First-principles data

| formula | case | method | remark | result |
|---|---|---|---|---|
| oxygen interstitial close to the amorphous Al$_2$O$_3$/amorphous InGaZn$_4$O$_7$ interface | amorphous Al$_2$O$_3$ layer, 4.4 Å away from interface 1, bonded to 3 aluminum atom(s) when the charge is +2 and 4 when it is -2 | r²SCAN | one site in one model; one charge is only metastable; the glass itself may hold the carrier; the defect moves or rebonds away from this site; its depth differs with its charge; the same calculation in HSE06 missed its lab check | +1/0 CTL referenced to the VBM of amorphous InGaZn$_4$O$_7$ -0.04 eV |
| oxygen interstitial close to the amorphous HfO$_2$/amorphous InGaZn$_4$O$_7$ interface | host a-InGaZn$_4$O$_7$, depth from interface 2: 4.0 Å, bonded neighbors: 1 O at q = +2, 4 Zn at q = -2 | HISS | one site in one model; a metastable level in HSE06; the same calculation in HSE06 missed its lab check | -1/-2 CTL referenced to the VBM of amorphous InGaZn$_4$O$_7$ 1.91 eV |